Calculated properties

Measurements on TiN (Fm-3m) find a density of 5.4 g/cm³ (cubic (fcc)). When δ-TiN is calculated with DFT-r2SCAN, the theoretical density is 5.39 g/cm^3 and the DOS(EF) is 0.41 per eV per atom.
We ran r²SCAN+rVV10 on ScCdRbSe3 in Cmcm and found that its theoretical density is 4.80 g/cm^3, its energy above the convex hull of competing phases is 40 meV/atom and its cohesive energy (E_coh) is 3.85 eV atom⁻¹.
When ScBeAsSe in P3m1 is calculated with DFT-r2SCAN, the theoretical density is 4.50 g/cm^3, the energy above the convex hull of competing phases is 93 meV/atom and the cohesive energy (E_coh) is 4.48 eV atom⁻¹.
When Zr4CN3 in R-3m is calculated with DFT-PBEsol, the theoretical density is 7.22 g/cm^3 and the DOS(EF) is 0.30 per eV per atom.